According to r2SCAN+rVV10, Zn3CdMgSe5 (R3m, rhombohedral) has a calculated band gap of 1.50 eV.

According to HSE06, Cu3Ag3Cs2Ge8Si6S24 (R3, rhombohedral) has a calculated band gap of 2.77 eV.

According to HSE06, BiGaSn2O8 (Immm) has a calculated band gap of 1.50 eV.

At the HSE06 level, Hf3Y2N6 (C2/m, monoclinic) shows a calculated band gap of 1.47 eV.

According to G0W0 with spin-orbit coupling, As2Te3 (C2, monoclinic) has a calculated band gap of 0.61 eV. In the lab, As2Te3 (amorphous) shows an optical gap of 0.83 eV (298 K, Tauc gap).

According to HSE06, SrLi2GeO4 (I-42m, tetragonal) has a calculated band gap of 6.04 eV.

According to HSEsol, Mn8Ca3SrO16 (Pm, monoclinic) has a calculated band gap of 3.10 eV.

At the HSE06 level, SrLaInS4 (P21) shows a calculated band gap of 2.90 eV.